Computed values

CrB-type ScSi (Cmcm) | r2SCAN meta-GGA | shear modulus 76 GPa | Young's modulus 185 GPa
BeZnP2 (Pca21), (010) surface | r2SCAN meta-GGA | ionization potential 5.69 eV